Calculated properties

1. Mo in Im-3m, Ag-O pair (Ag on Mo's site and interstitial O), 108-site supercell, 2.11 Å apart, sharing no host neighbours, O beside 5 Mo: r2SCAN meta-GGA shortest O-Mo distance 1.92 Å